HSE06 run on O-Si⁴⁺-O pathway for silicon migration around site 30 in glassy SiO₂ (model A, θ(Si-O-Si) = 127° and 132°) finished: energy change ΔE of the diffusion jump = 1.36 eV